{"compound": "gaseous AlMe(nBu)", "system": "name: butyl(methyl)aluminium", "method": "ωB97X-D3(BJ)", "distance from the Al centre to the nearest ligand C atom [Å]": 1.974, "max. central atom-ligand distance d(Al-C) [Å]": 1.980, "C–Al–C angle [deg]": 118}
{"compound": "the gas-phase dissociation MoMeF5⁺ (rearranged) → MoF5 + CH3⁺", "method": "ωB97M-V//ωB97X-D3(BJ)", "remark": "not checked against measurements", "energy of dissociation at 0 K [eV]": 2.36}
{"compound": "diamond cubic Si", "space_group": "Fd-3m", "system": "interstitial Ag, charge +1, no free-carrier scattering, 1e20 defects/cm³", "method": "HSE06 (partly with r2SCAN force constants) + T-matrix and Boltzmann transport", "remark": "the same calculation in r2SCAN missed its lab check on dopants that give free carriers", "lattice thermal conductivity κ_L at 200 K [W m-1 K-1]": 90.4, "lattice thermal conductivity κ_L at 400 K [W m-1 K-1]": 54.3, "lattice thermal conductivity κ_L at 600 K [W m-1 K-1]": 40.0}
{"compound": "AlCl3 on the bare molybdenum (110) surface", "system": "adsorbed as the whole molecule, 0.89 per square nanometre", "method": "r2SCAN+rVV10", "remark": "at best metastable, as a reacted form is lower in r2SCAN+rVV10", "Bader charge on the adsorbate (net, positive for electron loss) [e]": -0.36, "adsorbate-induced work function change [eV]": 0.44}
{"compound": "amorphous In-Sn-O (In:Sn = 1:1)", "method": "TASK", "remark": "a learned potential made the glass; not checked against measurements", "⟨m_e*⟩ [m_e]": 0.250}
{"compound": "pristine Ru(0001)", "system": "inhibitor layer of dichlorodimethylsilane (bound by SiMe2Cl2 → SiC2H5Cl2* + ½ H2), supercell area of 1.57 nm²", "method": "r2SCAN+rVV10", "remark": "this method missed its lab check on layers' densities and losses; a denser layer of further products may form; a molecule has in effect broken", "saturation density of molecules, until sites are exhausted or further molecules bind over 0.6 eV more weakly than the first [molecules per nm²]": 2.5}
{"compound": "H loss from CH2FCN⁺ to give CHFCN⁺ in the gas phase", "system": "parent molecule: fluoroacetonitrile", "method": "ωB97M-V//ωB97X-D3(BJ)", "remark": "not checked against measurements", "energy of dissociation at 0 K [eV]": 1.36}
{"compound": "InGaZnO4", "space_group": "P2/m", "system": "Nb on Ga's site, Ga and Zn ordered in rows, charge +2, atom: Ga with 4 O at 1.85 to 1.90 Å, 3.3 Å from the defect", "method": "HSE06 ΔSCF on r2SCAN geometries", "remark": "such values missed their lab check, which had only other elements", "E_B(Ga 2p) − E_B(Ga 2p, perfect crystal) [eV]": 0.92}
{"compound": "amorphous In-Ga-Zn oxide (In:Ga:Zn = 10:1:1)", "system": "O atom (bonded to 4 In; 3.16 Å from the defect) at an O vacancy (charge +2; the missing O was bonded to 4 In; nearest metals In at 2.3 Å, In at 2.4 Å, In at 2.4 Å, In at 2.8 Å and In at 3.4 Å)", "method": "HSE06 on r2SCAN geometries", "remark": "such values missed their lab check; a learned potential made the glass", "¹⁷O C_Q [MHz]": -0.90}
{"compound": "amorphous Si3N4 with 4.3 NH2 and 4.3 NH per nm²", "system": "WCl5 adsorbed on a full inhibitor layer of acetic acid (bound by AcOH + NH2* → C2H3O2* + NH3; 4.3 per nm²), less one molecule per cell,, 1.16 nm² cell", "method": "optB88-vdW//r2SCAN+rVV10", "remark": "not checked against measurements; one patch of a glass that a learned potential made; the slab has a lower form", "energy of molecular adsorption, with negative values meaning bound [eV]": -1.33}
{"compound": "substitutional tungsten at the Hf site in the 180° polarization domain wall lying on (010) in Pca2_1 HfO2", "system": "defect at (0, 0, 0) of the nonpolar prototype cell, charge state +2, one per 53 Å² of a wall that preserves the tetragonal pattern and polar-layer registry", "method": "r2SCAN+rVV10", "smallest W bond length, most stable domain-wall configuration [Å]": 1.83, "W Bader charge at the energetically favored wall site [e]": 3.17, "shortest tungsten bond in the energetically preferred domain [Å]": 1.82, "Bader partial charge of the tungsten atom in its preferred domain [e]": 3.15}
{"compound": "RuSi", "space_group": "Pm-3m", "system": "Cl trapped at a vacancy of Ru, Cl next to 6 Si and 2 Ru", "method": "r2SCAN+rVV10 on rescaled r2SCAN geometries", "remark": "not checked against measurements; the small cell strains the interstitial, raising its energy", "E_b of interstitial Cl to the vacancy (no ZPE, E_b > 0 for attraction) [eV]": 4.63, "Cl–vacancy binding energy (relative to interstitial Cl, positive for attraction, with r2SCAN ZPE correction) [eV]": 4.65}
{"compound": "reaction AlH(acac)* → Al(acac)* + H* on Al-terminated θ-CuAl2(001)", "system": "acac: acetylacetonate", "method": "r2SCAN+rVV10//rev-vdW-DF2", "remark": "this method puts whole depositions too far uphill; the surface itself rearranges", "reaction energy relative to isolated adsorbed species, without coadsorbate interactions [eV]": 0.81}
{"compound": "adsorbed In cluster of size n = 5 on an isolated MoS2 monolayer with a 1/16 fraction of S vacancies in its top S plane", "system": "putative global minimum, unreacted with the surface", "method": "rev-vdW-DF2", "remark": "the same calculation in r2SCAN+rVV10 missed its lab check; each separated part has a vacancy of its own; the flat form isn't level", "energy per atom to break the cluster up completely into isolated adatoms on the surface [eV]": -0.34, "adatom detachment energy (one atom, final state an isolated adatom) [eV]": -0.70, "energy to split into supported clusters of 3 and 2 atoms [eV]": -0.55}
{"compound": "Zr(OEt)4 adsorbed on hydroxylated α-Al2O3(0001), with 15.3 bridging OH per nm²", "system": "adsorbed as the whole molecule, 0.73 per square nanometre", "method": "r2SCAN+rVV10", "surface deformation energy [eV]": 0.47, "E(adsorbate in adsorbed geometry) − E(relaxed free adsorbate) [eV]": 0.69, "interaction energy of adsorbate and substrate frozen in their adsorbed geometries [eV]": -3.12, "nonlocal dispersion component of E_ads [eV]": -0.80}
{"compound": "gas-phase reaction HfF4(NH3) → HfF4 + NH3", "method": "r2SCAN-D4//PBE0-D3(BJ)", "remark": "not checked against measurements", "bond dissociation enthalpy (BDE) at 298 K [kJ mol⁻¹]": 97.7}
{"compound": "gaseous AlH(NH2)2", "system": "name: diamidohydridoaluminium", "method": "ωB97X-D3(BJ)", "energy of zero-point vibrations [eV]": 1.582, "harmonic wavenumber of the lowest-frequency vibration [cm^-1]": 204, "maximum harmonic wavenumber ν̃_max [cm^-1]": 3706}
{"compound": "bare Ir(111)", "system": "Cl atom (in Cl3Si; bonded to Si, and to Ir of the surface) of reacted SiCl4 (split into Cl3Si (on Ir) and Cl (on Ir)), coverage 0.98 per nm²", "method": "r2SCAN+rVV10", "remark": "other products may be lower", "interatomic distance between bonded Cl and Si atoms [Å]": 2.18, "Cl–Ir(surf) bond length [Å]": 2.54, "z − z(top heavy atom of the adsorbate-free surface) [Å]": 2.6}
{"compound": "InAs (F-43m) with Si on 3.7% of the In sites (6.6×10²⁰ cm⁻³)", "system": "periodic array of neutral dopants, at the undoped r2SCAN+rVV10 lattice, no spin-orbit coupling", "method": "HSE06 on r2SCAN geometries", "remark": "not checked against measurements; the sampled k-points may miss some valleys", "electron Fermi energy (E_F − E_c) with the donors replaced by host atoms and their electrons compensated by jellium [eV]": 1.402}
{"compound": "wurtzite AlN with Ca on 16.7% of the cation sites and Zr on 16.7% of the cation sites", "system": "(0001) film at -3% biaxial strain, one quasi-random Al32Ca8Zr8N48 cell", "method": "GGA-PBEsol", "remark": "the same calculation in r2SCAN+rVV10 missed its lab check", "kt2 (electromechanical coupling) [%]": 4.2}
{"compound": "dissociative electron ionisation of an isolated ZrClBr2 molecule into ZrClBr⁺, atomic bromine and 2 outgoing electrons", "method": "B2GP-PLYP-D3(BJ)//ωB97X-D3(BJ)", "remark": "not checked against measurements", "thermochemical reaction threshold ΔE(0 K) [eV]": 11.82}
{"compound": "InN", "system": "V_In, q = -3, defect density 1×10²⁰ cm⁻³, RTA at 300 K, without phonon-carrier scattering", "method": "PBEsol (partly with r2SCAN force constants) + T-matrix and Boltzmann transport", "remark": "the same calculation in r2SCAN missed its lab check on dopants that give free carriers; the defect's scattering is probably a little low; the host's gap nearly or wholly closes in this functional; a lower structure may have been missed; this charge state may not be the stable one", "frequency up to which the spectral thermal conductivity integrates to 50% of κ_lat [THz]": 1.3, "phonon MFP at 50% thermal conductivity accumulation [nm]": 350}
{"compound": "gas-phase dissociation ZrCl2(NEtMe)⁻ → ZrCl2 + NEtMe⁻", "method": "ωB97M-V//ωB97X-D3(BJ)", "remark": "not checked against measurements", "energy of dissociation at 0 K [eV]": 4.33}
{"compound": "Ga on Al's site near the interface of amorphous Al2O3 on amorphous InGaZn4O7", "system": "0.1 Å into the amorphous InGaZn4O7 from interface 1, at a site bonded to 5 O", "method": "HISS", "remark": "one site in one model; shallow levels aren't counted", "charge state stable throughout the band gap of amorphous InGaZn4O7 [e]": 0.00}